Computed values

| Compound | Space group | Case | Method | Remark | Result |
|---|---|---|---|---|---|
| wurtzite AlN with Zn on 25% of the cation sites and Ta on 12.5% of the cation sites | - | stress-free, one quasi-random Al30Zn12Ta6N48 cell | DFT-HSE06 | the same calculation in r2SCAN+rVV10 missed its lab check | kt² 8.8 % |
| gaseous CoOF | - | name: fluorooxocobalt | binary-encounter-Bethe (BEB) theory on Hartree-Fock orbitals with an ωB97M-V threshold | not checked against measurements; its ionization threshold is unsure; Hartree-Fock's electronic state may differ from DFT's | electron-impact ionization rate constant (Maxwellian EEDF, T_e = 2 eV) 2.7e-17 m³/s; electron-impact ionization rate constant (Maxwellian EEDF, T_e = 3 eV) 3.4e-16 m³/s; electron-impact ionization rate constant (Maxwellian EEDF, T_e = 5 eV) 3.2e-15 m³/s; electron-impact ionization rate constant (Maxwellian EEDF, T_e = 10 eV) 2.3e-14 m³/s |
| gas-phase electron-impact dissociative ionization Ni(CO)2(PH3) + e⁻ → CO⁺ + Ni(CO)(PH3) + 2e⁻ | - | - | B2GP-PLYP-D3(BJ)//ωB97X-D3(BJ) | not checked against measurements | 0 K thermochemical threshold energy 15.87 eV |
| reaction Al(EtCp)(CH3)2* → Al(CH3)2* + (EtCp)* on Al/Ir-terminated IrAl(110) | - | - | optB88-vdW//rev-vdW-DF2 | the same calculation in rev-vdW-DF2 missed its lab check | intrinsic activation energy of the surface step, from the adsorbed reactant 0.47 eV; energy of the activated complex relative to the reactant in the gas phase -2.39 eV |
| sinoite (disilicon dinitride oxide) | - | interstitial aluminum atom, each chemical potential set to the energy per atom of the pure element | DFT-HSE06 | a lower state may be missing; not checked against measurements | defect formation enthalpy with the Fermi energy at midgap 3.93 eV; equilibrium charge state for a mid-gap Fermi level 1 e; formation energy E_f of the defect with charge +3 for a Fermi level at the top of the valence band -3.90 eV; formation energy E_f of the defect with charge +2 for a Fermi level at the top of the valence band -1.83 eV; formation energy E_f of the defect with charge +1 for a Fermi level at the top of the valence band 0.63 eV; formation energy E_f of the defect with charge -2 for a Fermi level at the top of the valence band 14.43 eV |
| Ru | Fm-3m | interstitial H at the intrinsic stacking fault on (111), relative to its lowest site in the bulk | RPBE on rescaled r2SCAN geometries (VASP) | not checked against measurements | E_seg (2.2 Å from the fault midplane, coordinated by 6 Ru) 0.134 eV; E_seg (4.3 Å from the fault midplane, coordinated by 6 Ru) 0.015 eV |
| gas-phase reaction PH2I → PH2 + I | - | - | CCSD(T)//PBE0-D3(BJ) | - | ΔH_diss(298 K) of the bond 205.0 kJ/mol |
| amorphous HfO2 surface with an OH density of 6.7 nm⁻² | - | reaction O-H* + HfCp(NMe2)3 → O-Hf(C5H5)(NMe2)2* + HNMe2 (HfCp(NMe2)3 = (cyclopentadienyl)tris(dimethylamido)hafnium) at a full inhibitor layer of hexafluoroacetylacetone (enol) (bound by Hhfac + OH* → C5HO2F6* + H2O; 2.5 per nm²), less one molecule per cell,, surface cell area 1.19 nm² | rev-vdW-DF2//r2SCAN+rVV10 | not checked against measurements; one patch of a glass that a learned potential made; the reference layer relaxed to a lower form | reaction energy from the separated reactants to the adsorbed products -0.71 eV; reaction energy between isolated reactants and isolated products -0.08 eV |
| 3C-carborundum | #216 | iridium substituting for silicon | DFT-HSE06 | - | 300 K emission peak width (FWHM) for capture of a VBM hole by the 0 charge state 0.39 eV |
| gaseous Ca(allyl)2 | - | name: bis(allyl)calcium | binary-encounter-Bethe (BEB) theory on Hartree-Fock orbitals with an ωB97M-V threshold | not checked against measurements | electron-impact ionization rate constant (Maxwellian EEDF, T_e = 2 eV) 1.7e-15 m³/s; electron-impact ionization rate constant (Maxwellian EEDF, T_e = 3 eV) 8.5e-15 m³/s; electron-impact ionization rate constant (Maxwellian EEDF, T_e = 5 eV) 3.9e-14 m³/s; electron-impact ionization rate constant (Maxwellian EEDF, T_e = 10 eV) 1.6e-13 m³/s |
| (Be, Si)-codoped w-GaN with Be on 12.5% and Si on 12.5% of cation sites | - | fully relaxed, single Ga36Be6Si6N48 SQS | DFT-HSE06 | not checked against measurements | kt² 0.6 % |
| reaction Ti(CH3CH(CH2)CH3)Br3* → Ti(CH3C(CH2)CH3)Br3* + H* on Al-terminated γ-TiAl(110) | - | - | rev-vdW-DF2 | this method puts whole depositions too far uphill | reaction energy relative to isolated adsorbed species, without coadsorbate interactions 0.15 eV |
| Rh(CH2CHCH2)(CO)2* dissociation into Rh(CH2CHCH2)(CO)* and CO* on Rh(111) | - | - | harmonic transition-state theory on RPBE//rev-vdW-DF2 | - | decadic logarithm of the forward rate coefficient in s⁻¹ at 200 °C 11.1; decadic logarithm of the forward rate coefficient in s⁻¹ at 300 °C 11.5; decadic logarithm of the forward rate coefficient in s⁻¹ at 400 °C 11.7; log10 of the reverse rate constant in s⁻¹ at 300 °C, per site at unit coverages 9.7; log10 of the reactive uptake coefficient per gas-surface collision at T = 300 °C 0.0 |
| charge-compensated Mg-doped tetragonal Hf0.5Zr0.5O2 (P42/nmc) with Mg on 3.12% of cation sites and vacancies on 1.56% of O sites | - | in-plane lattice fixed to the polar phase's (111) plane at -3% biaxial strain, most stable orientation of this phase, one Zr16Hf15MgO63 special quasirandom structure | DFT-r2SCAN | not checked against measurements; the tetragonal cell is distorted, and is tetragonal only on average | mean electronic dielectric constant 4.68 |
| MoCl5 on amorphous SiO2 with fluorine at 4.1 per nm² | - | molecular adsorbate, areal density 0.69 nm⁻² | r2SCAN+rVV10 | one small patch, and a learned potential made the glass; the surface is metastable, as it has a lower form | shortest adsorbate-surface Mo(ads)···O(surf) contact (non-bonded) 3.58 Å; maximum adsorption-induced Mo–Cl bond length change -0.060 Å |
| free-standing (110) film of 10 cation layers cut from zinc blende (F-43m) AlN | - | indexing cell: 4.4 × 4.4 × 4.4 Å, adsorbates: none | r2SCAN+rVV10 | not checked against measurements | E_surf (mean of both faces) 2.7 J/m²; energy referenced to the bulk hexagonal wurtzite (P63mc) crystal 509.4 meV per cation; energy of the crystal that it was cut from relative to the bulk wurtzite (P63mc) phase 47.6 meV per cation; vacuum-level difference ΔE_vac between the two sides (absolute value) 0.00 eV |
| the gas-phase ion-pair formation e⁻ + Ru(CO)(NH3) → Ru(CO)⁻ + NH3⁺ + e⁻ | - | - | ωB97M-V//ωB97X-D3(BJ) | not checked against measurements | 0 K thermochemical threshold energy 10.37 eV |
| MgCl2(10-14) | - | reaction Mg* + 2 Cl* + 2 pyridine(g) → Mg vacancy + MgCl2(py)2(g) (py = pyridine) at a top Mg atom (originally bonded to 5 Cl), 1.56 nm² supercell | rev-vdW-DF2//r2SCAN+rVV10 | not checked against measurements | overall reaction energy per atom removed 0.55 eV |
| wurtzite gallium mononitride | #186 | interstitial tungsten atom, net spin moment: 1 μB for charge +1, 0 μB for charge 0 | DD-r2SCAN | the same atoms are lower as another defect; such values missed their lab check | vertical photoluminescence energy for electron capture at charge +1 0.10 eV; vertical photoionisation energy for electron release from charge state 0 1.19 eV; vertical optical emission energy, defect to valence band, charge 0 before capture 2.50 eV; vertical excitation energy from the VBM to the defect level, initial charge state +1 3.59 eV |
| NiSi | Pnma | free-standing 0.77 nm thick (100) film, 12 atomic layers, both faces Si-terminated and cut 0.87 Å above the next Ni layer, with 5.4 F atoms/nm² adsorbed in an ordered layer on the top face | DFT-r2SCAN | - | perpendicular offset Δz of F above the highest-lying atom of the film 1.55 Å; shortest F–Si adsorbate–substrate distance 1.60 Å |
| reduced-density amorphous InGaZnO4 (ρ = 5.24 g cm⁻³) | - | Ga atom (bonded to 4 O; 3.74 Å from the defect) at interstitial H (charge +1; as a hydroxyl; nearest metals In at 2.6 Å, In at 2.6 Å, In at 2.9 Å, Ga at 3.1 Å and In at 3.1 Å) | DFT-r2SCAN | such values missed their lab check; a learned potential made the glass | ⁷¹Ga quadrupole coupling C_Q (eQV_zz/h) -18.7 MHz; η (EFG) 0.74 |
| freestanding Hf0.5Zr0.5O2 membrane with (011) faces and 8 cation layers, derived from the monoclinic P21/c polymorph | - | alternating Hf/Zr layers, coverage of 1 H2O per 38 Å² surface cell on each side | PBEsol on r2SCAN+rVV10 geometries | not checked against measurements; sensitive to the arrangement of H | vacuum-level difference ΔE_vac between the two sides (absolute value) 0.00 eV |
| clean Co(0001) surface | - | C atom (bonded to H, O and 2 C) of intact adsorbed iPrOH, areal coverage of 1.19 per square nanometer | PBEsol ΔSCF on r2SCAN+rVV10 geometries | not checked against measurements | core-level C 1s binding-energy shift (relative to C bonded to H, O and 2 C in gaseous iPrOH, after adding the adsorbate-free surface's work function) -0.90 eV |
| amorphous Si3N4 with 4.3 NH2 and 4.3 NH per nm² | - | F atom (bonded to B; one of 3 alike) of intact adsorbed BF3, coverage 0.86 per nm² | r2SCAN ΔSCF on r2SCAN+rVV10 geometries | its lab check passed, but had no case like this; one small patch, and a learned potential made the glass; the surface is metastable, as it has a lower form | F 1s BE (vs. E_vac of the adsorbate-free surface, one-point calibration to experiment) 690.10 eV |
| HF* + O* → OH* + F* on Mo(110) (6.2 O/nm² precoverage) | - | supercell area of 1.12 nm² | r2SCAN+rVV10//rev-vdW-DF2 | not checked against measurements | reaction energy relative to isolated adsorbed species, without coadsorbate interactions -0.80 eV |
| amorphous In-Ga-Zn oxide (In:Ga:Zn = 1:3:6) | - | Zn atom (neighbours O at 1.96, 2.00, 2.12 and 2.16 Å; H at 1.72 Å; nearest metal Zn at 3.16 Å; 1.72 Å from the defect) at interstitial H (charge 0; as H on metal; nearest metals Zn at 1.7 Å, Zn at 1.7 Å, Ga at 2.5 Å, Zn at 2.9 Å and In at 3.4 Å) | LAK on r2SCAN geometries | a learned potential made the glass; the structure isn't a minimum in HSE06; the isotropic part lacks core polarization; this form is never the stable one in HSE06 | ⁶⁷Zn Fermi contact coupling constant -12.6 MHz; ⁶⁷Zn HFC tensor principal value of least magnitude 5.0 MHz; intermediate-magnitude principal value of the ⁶⁷Zn hyperfine tensor -16.3 MHz; principal ⁶⁷Zn hyperfine coupling constant of largest magnitude -26.5 MHz |
| clean Si(001)-2x1, rebonded SB-stepped | - | reaction SiH3Cl(g) → SiH2Cl* + H* (dissociative adsorption) at two neighbouring rebonded atoms at a step's foot (bare Si and bare Si), 4.73 nm² supercell | rev-vdW-DF2//r2SCAN+rVV10 | not checked against measurements; the steps were kept buckled, though a level form with spins is lower in some methods | reactant adsorption energy (negative if bound) -0.46 eV |
| Mo(CO)6/(2×2)-O/Ir(111) with a quarter monolayer of fcc-site O | - | molecular adsorbate, areal density 0.98 nm⁻² | rev-vdW-DF2 | not checked against measurements; partly dissociated, with a bond stretched by over 18%; at best metastable, as a reacted form is lower in r2SCAN+rVV10; a bond of the surface opens | adsorption energy E_ads (negative = exothermic) -1.44 eV |
| amorphous gallium zinc oxide (Ga:Zn = 2:1 in atomic ratio) with interstitial oxygen | - | site forming a peroxide in charge state 0, one O bonded to Ga (1.89 Å) and Zn (2.22 Å), the other to Ga (1.86 Å) and Zn (2.05 Å) | DFT-HSE06 | a learned potential made the glass; not checked against measurements, and a related check on crystals missed; one site in one model | (0/-2) CTL above the VBM 1.64 eV |
| columbium (Nb) | #229 | exchange of a solute In atom with a neighboring Nb vacancy, jump vector (0.5, 0.5, 0.5) in fractional coordinates, jump length 2.86 Å | LAK + a wind-force scattering model | the same calculation in r2SCAN missed its lab check; its sign is often wrong in transition metals | K (= Z*_w·ρ, j ∥ jump direction, negative along the electron flow) 75 μΩ-cm |
| short-circuited Pt(111)/Pca2_1-Hf0.5Zr0.5O2(001)/Pt(111) heterostructure | - | 8 cation planes thick, ordered alloy, fcc Pt strained to fit the film, abrupt single-domain model, polarization counted from cubic fluorite, polarized from bottom to top, with one O moved from the film's outermost layer into the electrode at the top interface, one per 53 Å², neutral cell | PBEsol with a finer k-mesh on r2SCAN+rVV10 geometries | not checked against measurements; the electrode is strained by up to 5.7%; an unfinished lab check has two electrodes in the wrong order | reaction energy for oxygen transfer from the film into the electrode 3.69 eV |
| the first transition state in the aqueous cleavage of the Si-N bond of Si(NHSiH3)3-NH2 (a cluster model of silicon nitride) by water | - | 3 further explicit waters, in pure water, associative path; at this point: Si-O forms | B3LYP-D4/C-PCM | - | Si–N distance to the leaving group 1.838 Å; unsigned wavenumber of the imaginary mode 112 1/cm; interatomic distance r(Si-O) for the developing bond 2.619 Å; angle θ between the incipient bond and the bond to the leaving group (LG) 75 ° |